Calculated properties

Crystal & Space group & Method & Shortest Si–X distance (X in the first shell) [Å] & Maximum first-shell Si–neighbour separation r_max [Å] \\
\hline
ordered Si0.5Ge0.5 & Pm, no. 6 & PBE & 2.370 & 2.469 \\